With MACE-MPA-0 (machine-learned potential), we obtain for Sn2GeSiO8 (Pmmm) (+1.6% uniaxial strain along [100]) an energy relative to the unstrained cell of 2.478 meV/atom and a uniaxial stress, positive in tension of 4.550 GPa.

With CHGNet 0.3.0 (machine-learned potential), we obtain for Y$_{3}$AlO$_{6}$ (R3) (+1.6% biaxial strain in the (0001) plane, other dimensions held) an energy relative to the unstrained cell of 7.816 meV/atom and a mean in-plane stress, positive in tension of 5.952 GPa.

Calculations on SiO$_{2}$ (silica) (C222$_{1}$) (+1% biaxial strain in the (001) plane) with non-SCC DFTB (tight binding) yield an energy relative to the unstrained cell of 0.650 meV/atom and a mean in-plane stress, positive in tension of 0.754 GPa.

Calculations on SnPbSeTe (P4/mmm) (+3% uniaxial strain along [001], other dimensions held) with GGA-PBEsol yield an energy relative to the unstrained cell of 9.758 meV/atom and a uniaxial stress, positive in tension of 3.292 GPa.